## tetragonal ZrO2(100) with an orthorhombic Bi2TeO6(010) overlayer
r²SCAN+rVV10 results
work of interfacial separation: 2.05 J m-2
d_min (film–substrate): 2.03 Å
interfacial dipole: 1.84 eV

## Pbca PdS2(001) on Fm-3m MnSe(100)
r²SCAN+rVV10 with HSE06 band edges results
Ev(PdS2) - Ev(MnSe): -0.50 eV
Ec(PdS2) - Ec(MnSe): -1.79 eV

## P3112 V6C5(0001) on Fm-3m GeTe(111)
r²SCAN+rVV10 results
d_min (film–substrate): 2.00 Å
interfacial dipole: 0.77 eV

## Co(0001) on CaTiO3(100) (orthorhombic perovskite structure)
r²SCAN+rVV10 with HSE06 band edges results
n-SBH: 0.20 eV

## In0.6875Al0.3125As0.25P0.75/InP interface on a (110) InP substrate
HSE06 + spin-orbit coupling results
Ec(InP) - Ec(In0.6875Al0.3125As0.25P0.75): -0.218 eV
Ev(In0.6875Al0.3125As0.25P0.75) - Ev(InP): 0.027 eV
calculated energy gap of In0.6875Al0.3125As0.25P0.75: 1.576 eV
calculated energy gap of InP: 1.384 eV

## Zr2Cu contact to β-Ga2O3(100)
r2SCAN results
energy per unit interface area: -4.76 J m-2

## largely disordered NbNi/amorphous ZrO2, with 4.5 interfacial O atoms per nm²
r²SCAN with HSE06 band edges results
remark: a learned potential made the glass; doubtful
p-SBH: 3.935 eV

## I-42d CuInTe2(110) on R-3m KTbS2(10-14)
r²SCAN+rVV10 with HSE06 band edges results
remark: 4f levels left out
Ev(CuInTe2) - Ev(KTbS2): 1.70 eV
Ec(CuInTe2) - Ec(KTbS2): -0.61 eV

## In0.3125Al0.6875Sb/InAs on InAs(001)
HSE06 + spin-orbit coupling results
Ec(InAs) - Ec(In0.3125Al0.6875Sb): -1.357 eV
Ev(In0.3125Al0.6875Sb) - Ev(InAs): 0.473 eV
calculated energy gap of In0.3125Al0.6875Sb: 1.184 eV
calculated energy gap of InAs: 0.300 eV

## tetragonal HfSiO4(110) with a cubic RbCl(100) overlayer
r²SCAN+rVV10 results
work of interfacial separation: 0.31 J m-2
d_min (film–substrate): 2.64 Å
interfacial dipole: -1.72 eV

## AlAs1−xSbx (x = 0.125)/Si1−xGex (x = 0.96875) interface on a (110) Ge substrate
HSE06 + spin-orbit coupling results
Ev(AlAs0.875Sb0.125) - Ev(Si0.03125Ge0.96875): -0.941 eV
calculated energy gap of AlAs0.875Sb0.125: 1.596 eV
calculated energy gap of Si0.03125Ge0.96875: 0.724 eV

## P21/m NbSe3(001) on Fd-3m ZnAl2S4(110)
r²SCAN+rVV10 results
remark: this method failed a lab check: work of separation
work of interfacial separation: 0.49 J m-2

## tetragonal CdSiAs2(110) with a tetragonal MgGeP2(110) overlayer, coincidence cell 2
r²SCAN+rVV10 results
work of separation (WoS): 1.09 J m-2
closest approach of atoms across the junction: 2.24 Å
interfacial dipole: 0.08 eV

## Ga_Ge substitutional impurity at the TiGe2(010)∥Ge(001) interface, 1.24×10¹⁴ per cm²
r2SCAN results
remark: the contact is strongly strained; an idealized interface; this method failed its lab check
E_rel (Ge site, TiGe2 interior, main interface site = 0): 0.16 eV

## tetragonal WSi2(001) with a tetragonal ZrO2(001) overlayer
r²SCAN+rVV10 results
remark: carriers leaked into the film; an idealized interface; this method failed its lab check
inverse interfacial capacitance density in the optical limit: -1.9 m²/F
EOT increase with ions held fixed: -0.7 Å

## AlSb/Al0.75Ga0.25Sb on AlSb(001)
HSE06 + spin-orbit coupling results
Ec(Al0.75Ga0.25Sb) - Ec(AlSb): -0.016 eV
Ev(AlSb) - Ev(Al0.75Ga0.25Sb): -0.129 eV
calculated energy gap of AlSb: 1.543 eV
calculated energy gap of Al0.75Ga0.25Sb: 1.397 eV

## monoclinic ZrO2(110) with a trigonal Te(10-10) overlayer
r²SCAN+rVV10 results
work of interfacial separation: 0.44 J m-2
d_min (film–substrate): 2.64 Å
interfacial dipole: 0.05 eV

## bilayer CdAlCl4
r²SCAN+rVV10 results
remark: this method failed a lab check: normal stiffness
normal traction–separation stiffness: 36.8 GPa/nm

## amorphous Ga0.9Hf0.1O1.33N0.15 on Ge
r²SCAN with hybrid band edges results
remark: a learned potential made the glass; this method failed its lab check
conduction band offset (Ga0.9Hf0.1O1.33N0.15 minus Ge): 0.589 eV
valence band offset (barrier for holes from Ge into Ga0.9Hf0.1O1.33N0.15): 3.138 eV

## amorphous Zr0.7La0.3O1.85 on Si
dielectric-dependent PBE0 results
remark: a learned potential made the glass; this method failed its lab check
calculated band-gap energy of the gate insulator: 5.725 eV

## AlAs1−xPx (x = 0.75)/GaP interface on a (001) GaP substrate
HSE06 + spin-orbit coupling results
Ec(GaP) - Ec(AlAs0.25P0.75): 0.612 eV
Ev(AlAs0.25P0.75) - Ev(GaP): -0.369 eV
calculated energy gap of AlAs0.25P0.75: 1.975 eV
calculated energy gap of GaP: 2.218 eV

## orthorhombic Nb5B6(010) with a tetragonal MoSi2(001) overlayer
r²SCAN+rVV10 results
work of interfacial separation: 4.58 J m-2
d_min (film–substrate): 2.32 Å
contact potential difference (CPD): 0.52 eV

## tetragonal SnF4(001) with a tetragonal HfO2(001) overlayer
r²SCAN+rVV10 results
work of interfacial separation: 1.18 J m-2
d_min (film–substrate): 2.02 Å
interfacial dipole: -1.77 eV

## NiAl(001) film on GaAs(001) substrate, In on the Ga site at the interface, 1.56×10¹⁴ per cm²
r2SCAN results
remark: an idealized interface; this method failed its lab check on Si and Ge
bulk-to-interface segregation energy ΔE_seg (GaAs bulk reference): -0.09 eV
ΔΦBn (doped − undoped): -0.01 eV

## ScPd2Ga contact to 3C-SiC(110)
r2SCAN results
energy per unit interface area: 1.82 J m-2

## MoRh3 contact to ZnTe(001)
r²SCAN with HSE06 band edges results
remark: this method failed its lab check
n-SBH: 1.54 eV
p-SBH: 0.41 eV

## amorphous SiO0.8N0.8 on 4H-SiC
dielectric-dependent PBE0 results
remark: a learned potential made the glass
calculated band-gap energy of the gate insulator: 6.428 eV

## hexagonal BeO(11-20)/rhombohedral CaCN2(11-20) junction
r²SCAN+rVV10 with HSE06 band edges results
Ev(BeO) - Ev(CaCN2): -2.65 eV
Ec(BeO) - Ec(CaCN2): 2.09 eV

## PtSi contact to Si(001), with P segregated at the interface
r2SCAN results
energy per unit interface area: 0.60 J m-2

## P42/mnm MoO2(100) on Pmc21 AlInN2(010) [wurtzite (10-10)]
r²SCAN+rVV10 results
remark: this method failed a lab check: work of separation
work of interfacial separation: 0.98 J m-2

## orthorhombic SrZnO2(001) with a cubic Co(111) overlayer
r²SCAN+rVV10 results
remark: this method failed a lab check: work of separation
work of interfacial separation: 1.70 J m-2

## amorphous Sr0.6B0.4O0.73N0.31 on GaSb
r²SCAN with hybrid band edges results
remark: a learned potential made the glass; this method failed its lab check
conduction band offset (Sr0.6B0.4O0.73N0.31 minus GaSb): 1.733 eV
valence band offset (barrier for holes from GaSb into Sr0.6B0.4O0.73N0.31): 2.643 eV